Simulation summary

crystal  symmetry  case  method  remark  result  experiment
Cu3Se4Ta  P-43m, no. 215  S-for-Se substitution (S(Se)), 1 in 16  DFT (PBEsol)  -  substitution energy -0.3 eV  -
S4VW  P-6m2, no. 187  -  PBE+D3(BJ)  -  lattice parameter a 3.147 Å; unit-cell edge length c 11.84 Å  -
C2SiTi(11-20) surface  P3m1, no. 156  4.9 Å film  DFT (PBEsol)  -  calculated energy gap 0.4 eV  -
MnP-type PdSi(010) surface  -  6.9 Å film  DFT (PBEsol)  -  average nearest-neighbour interatomic distance 2.374 Å; distance between the top and bottom atomic planes of the slab 4.938 Å; shortest interatomic contact 2.348 Å  -
cuprite Cu2O(111) surface  -  9.9 Å film  DFT-LDA  -  electron affinity (EA) 4.7 eV  Cu2O (cuprite, Pn-3m): electron affinity = 3.1 eV (300 K, approximate value)
GeN4Si2(010) surface  P21/m, no. 11  5.9 Å film  PET-OMAD-S (machine-learned potential)  -  surface energy 2.5 J/m2  -
ordered Ge1.5Si1.5N4  P-6, no. 174  neutral Si on the N site (Si(N)) (next to 3 Si), 28-atom cell  DFT (PBEsol)  -  calculated largest gap near EF 1.024 eV; calculated occupied-unoccupied gap 0.000 eV  -
KGaF4  I-4m2  Zn substituting for Ga, 1 in 5  HSE06@PBE  -  calculated largest gap near EF 5.480 eV; calculated occupied-unoccupied gap 2.119 eV; M_tot per cell 1 μB; maximum local spin moment 0.242 μB  -
ordered Al1.5Ga0.5O3  Cm, no. 8  neutral Li interstitial (Li(i)), 30-atom cell  DFT (PBE)  -  maximum displacement of a host atom from its unrelaxed position 0.207 Å  -
Mo2Zr Laves phase  -  -  DFT (PBE)  -  density of electronic states g(E) within roughly 0.4 eV on either side of the Fermi level 0.641 states/eV per atom  -
AlCHf3  Cmcm, no. 63  -  PET-OMAD-S (machine-learned potential)  -  volume 17 Å³/atom  -
Ca2S3SeZn2(11-20) surface  P3m1, no. 156  6.3 Å film  HSE06@PBE  -  ionisation energy 6.0 eV  -
cubic spinel CuO4Rh2  -  -  DFT (PBE)  doubtful: it includes the strain energy of another functional's geometry  enthalpy of formation -0.8 eV/atom  -
AsGa2N  R3m, no. 160  C-for-N substitution (C(N)), 1 in 7  DFT (PBE)  -  density of electronic states g(E) within roughly 0.4 eV on either side of the Fermi level 0.125 states/eV per atom  -
ferroelectric LiO3Ta(11-20) surface  R3c, no. 161  5.1 Å film  DFT (PBEsol)  -  ionisation energy 6.3 eV  -
As2CsFe2  I4/mmm, no. 139  -  DFT (PBEsol)  -  density of electronic states g(E) within roughly 0.2 eV on either side of the Fermi level 0.808 states/eV per atom; DOS spin polarization near EF -65.14 %; maximum local spin moment 0.930 μB  -
SnGe3S6Se2  R-3m  -  DFT (PBE)  doubtful: the gap is so narrow that the bands may be crossed or inverted  calculated energy gap 0.1 eV  -
CuAu-ordered Ga2AsSb  P-4m2  neutral Ga interstitial, 32-atom cell  r2SCAN meta-GGA  -  maximum displacement of a host atom from its unrelaxed position 0.155 Å  -
CuLaOSe  P4/nmm, no. 129  -  SevenNet-0 (machine-learned potential)  -  enthalpy of formation -2.0 eV/atom  -
Au2CuSn3  P63/mmc  Ga substituting for Au, 8.33% Ga  DFT (PBEsol)  -  density of electronic states g(E) within roughly 0.4 eV on either side of the Fermi level 0.348 states/eV per atom  -
Ni16Si7Ta6  Fm-3m, no. 225  Bi-for-Si substitution (Bi(Si)) (site 1 of 2), 1 in 7  DFT-LDA  -  density of electronic states g(E) within roughly 0.4 eV on either side of the Fermi level 0.726 states/eV per atom  -
NaBH4  P42/nmc  (001) surface, 5.8 Å film  HSE06 hybrid DFT  -  calculated energy gap 6.9 eV  -
sylvanite (AgAuTe4)  -  S-for-Te substitution (S(Te)) (3-fold site), 1 in 16  DFT (PBEsol)  -  substitution energy 0.2 eV  -
BiGeSbTe4  R3m, no. 160  freestanding sheet, 1 layer  vdW-DF  doubtful: it includes the strain energy of another functional's geometry  enthalpy of formation -0.1 eV/atom  -
CdSSeSn  R3m, no. 160  -  DFT-LDA  -  calculated min. direct gap 0.654 eV  -
InKTe2  I4/mcm, no. 140  Cd-for-In substitution (Cd(In)), 1 in 8  DFT (PBEsol)  -  substitution energy 0.9 eV  -
Hf3S5Te5Zr2  P3m1, no. 156  I-for-Te substitution (I(Te)) (site 3 of 5), 20% I  DFT (PBE)  -  density of electronic states g(E) within roughly 0.4 eV on either side of the Fermi level 0.343 states/eV per atom  -
Fe3Ge  Pm-3m  (111) surface, 6.2 Å film  revPBE  doubtful: it includes the strain energy of another functional's geometry  surface energy 1.3 J/m2  -
Co2NiSi6  Immm  (100) surface, 7.5 Å film  DFT (PBEsol)  -  average nearest-neighbour interatomic distance 2.299 Å; distance between the top and bottom atomic planes of the slab 5.795 Å; shortest interatomic contact 2.272 Å  -
Ge5C  Imm2  (100) surface, 3.8 Å film  RPBE  doubtful: it includes the strain energy of another functional's geometry  surface energy 0.5 J/m2  -
ordered Hg0.2Mg0.8S  Cm, no. 8  Br-for-S substitution (Br(S)) (site 2 of 5), 1 in 15  LAK  doubtful: the moment doesn't fit the electron count, so bands are partly filled on this k-mesh  M_tot per cell 0.556 μB; maximum local spin moment 0.059 μB  -
CuLiSn2(11-20) surface  P-3m1, no. 164  6.4 Å film  DFT (PBE)  -  density of electronic states g(E) within roughly 0.2 eV on either side of the Fermi level 0.433 states/eV per atom  -